Simulation summary

| crystal | space group | system | theory | remark | overall reaction energy per atom removed [eV] |
|---|---|---|---|---|---|
| fluorinated monoclinic ZrO2(-111), with 18.0 F per nm² | - | reaction Zr* + 4 F* + SiBr4(g) → Zr vacancy + ZrF3Br(g) + SiFBr3(g) at a top Zr atom (originally bonded to already come out onto the surface, 6.4 Å from its site, and has 6 F), in a rebuilt form of the surface, 1.33 nm² cell | ωB97M-V//r2SCAN+rVV10 | r2SCAN+rVV10 missed its lab check on which materials etch; the surface has many rebuilt forms, and lower ones may exist; the surface is metastable, as it has a lower form | 2.21 |
| HfF₄ in the amorphous phase | - | reaction Hf* + 4 F* + 3 HCl(g) → Hf vacancy + HfFCl3(g) + 3 HF(g) at a top Hf atom (originally bonded to 6 F), 1.39 nm² cell | r2SCAN+rVV10 | this method missed its lab check on which materials etch; one site of one small amorphous model | 3.56 |
| CaF₂ surface with (111) orientation | - | reaction Ca* + 2 F* + HCl(g) → Ca vacancy + CaFCl(g) + HF(g) at a top Ca atom (originally bonded to 7 F), 1.52 nm² cell | HSE06-D3(BJ)//r2SCAN+rVV10 | r2SCAN+rVV10 missed its lab check on which materials etch | 6.13 |
| bare amorphous Al2O3 | - | reaction Al* + 3 HCl(g) + PMe3(g) → Al vacancy holding 3 H + AlCl3(PMe3)(g) at a top Al atom (originally bonded to 3 O), 1.11 nm² cell | r2SCAN+rVV10 | not checked against measurements; one patch of a glass that a learned potential made | -3.78 |
| LaF₃ surface with (0001) orientation | - | reaction La* + 3 F* + 3 HBr(g) → La vacancy + LaBr3(g) + 3 HF(g) at a top La atom (originally bonded to 9 F), 1.33 nm² cell | r2SCAN+rVV10 | this method missed its lab check on which materials etch | 6.27 |
| bulk HfF4 | C2/c | etch reaction HfF4(s) + 2 H2(g) → HfH2F2(g) + 2 HF(g) | rev-vdW-DF2//r2SCAN+rVV10 | only r2SCAN+rVV10 has a lab check's verdict | 6.35 |
| fluorine-passivated wurtzite ZnO(101̄0) with 11.9 fluorine atoms per nm² | - | reaction Zn* + 2 F* + Hacac(g) → Zn vacancy + ZnF(acac)(g) + HF(g) at a top Zn atom (originally bonded to 4 F and 1 O), 1.34 nm² cell | r2SCAN+rVV10 | this method missed its lab check on which materials etch; the surface is metastable, as it has a lower form | 2.22 |
| CoCl₂(s) | R-3m | etch reaction CoCl2(s) + 2 CH4(g) → Co(CH3)2(g) + 2 HCl(g) | ωB97M-V//r2SCAN+rVV10 | only r2SCAN+rVV10 has a lab check's verdict | 6.37 |
| Rh(111) with one atom added on the surface | - | reaction Rh* + 2 HCl(g) + 2 CO(g) → RhCl2(CO)2(g) + H2(g) at the added Rh atom (originally bonded to 3 Rh), 1.55 nm² cell | RPBE//r2SCAN+rVV10 | not checked against measurements; its electronic state is in doubt; r2SCAN+rVV10's magnetism here may be an artefact | -1.78 |
| MgF₂(s) | P42/mnm | etch reaction MgF2(s) + HNMe2(g) → MgF(NMe2)(g) + HF(g) | RPBE//r2SCAN+rVV10 | only r2SCAN+rVV10 has a lab check's verdict | 4.47 |
| clean CaO(100) | - | reaction Ca* + 2 H(Me2amd)(g) → Ca vacancy holding 2 H + Ca(Me2amd)2(g) (Me2amd = N,N'-dimethylacetamidinate) at a top Ca atom (originally bonded to 5 O), 1.37 nm² cell | HSE06-D3(BJ)//r2SCAN+rVV10 | r2SCAN+rVV10 missed its lab check on which materials etch | 1.46 |
| amorphous HfOF2 | - | reaction Hf* + 4 F* + 2 Al(CH3)3(g) → Hf vacancy + HfF2(CH3)2(g) + 2 AlF(CH3)2(g) at a top Hf atom (originally bonded to 6 F), 1.39 nm² cell | r2SCAN+rVV10 | this method missed its lab check on which materials etch; one site of one small amorphous model | 3.31 |